| Formula | Space group | Case | Method | Result | lab value |
|---|---|---|---|---|---|
| Al4Fe4Zn4Zr | No. 139 | transition: Curie | PBE linear response | Curie-Weiss temperature by linear response 681 K; magnon bandwidth by linear response 447 meV | - |
| Mn3NNi | No. 123 | transition: Curie | r2SCAN linear response | Curie-Weiss temperature by linear response -141 K; magnon bandwidth by linear response 339 meV; spin-wave stiffness by linear response 824 meV Å² | - |
| Ca2TiReO6 | P21/c | transition: Néel | r2SCAN linear response | Curie-Weiss temperature by linear response -557 K | - |
| Li2O3Re | No. 123 | transition: Néel | PBE linear response | Curie-Weiss temperature by linear response -709 K; magnon bandwidth by linear response 393 meV; magnon speed by linear response 133.4 km/s | - |
| FeNiO5P | No. 15 | transition: Néel | r2SCAN linear response | Curie-Weiss temperature by linear response -351 K; magnon speed by linear response 25.3 km/s | - |
| Mn4Fe2BeSi2 | Amm2 | transition: Curie | r2SCAN linear response | Curie-Weiss temperature by linear response 1271 K | - |
| CaO6Os2 | No. 162 | transition: Néel | r2SCAN linear response | Curie-Weiss temperature by linear response -1036 K; magnon bandwidth by linear response 159 meV; magnon speed by linear response 57.4 km/s | - |
| CoLiNNa | No. 38 | - | r2SCAN linear response | Curie-Weiss temperature by linear response -1049 K | - |
| NiAs-type MnSe | - | transition: Néel | PBE+U linear response | Curie-Weiss temperature by linear response -483 K; magnon bandwidth by linear response 42 meV; magnon speed by linear response 20.1 km/s | MnSe (α, B1, Fm-3m): Curie-Weiss temperature = -373 K |
| FeO6OsSr2 | No. 87 | transition: Néel | PBE+U linear response | Curie-Weiss temperature by linear response -395 K | - |
| Fe2Ga2GeN5 | No. 5 | transition: Néel | r2SCAN linear response | Curie-Weiss temperature by linear response -917 K; magnon bandwidth by linear response 125 meV; magnon speed by linear response 45.0 km/s | - |
| Bi3Ca2K3Mn | No. 129 | transition: Néel | r2SCAN linear response | Curie-Weiss temperature by linear response -708 K; magnon bandwidth by linear response 47 meV | - |
| Ag2Fe4Se2S5 | C2 | transition: Néel | r2SCAN linear response | Curie-Weiss temperature by linear response -1588 K | - |
| FeRuF6 | P21/c | transition: Néel | r2SCAN linear response | Curie-Weiss temperature by linear response -395 K | - |
| O2V | No. 29 | transition: Curie | PBE+U linear response | Curie-Weiss temperature by linear response 318 K; magnon bandwidth by linear response 302 meV; spin-wave stiffness by linear response 278 meV Å² | O2V (rutile, P42/mnm): Curie-Weiss temperature = -720 K (magnetic susceptibility) |
| CoCsO2 | No. 122 | transition: Néel | PBE+U linear response | Curie-Weiss temperature by linear response -1104 K; magnon bandwidth by linear response 172 meV; magnon speed by linear response 54.5 km/s | - |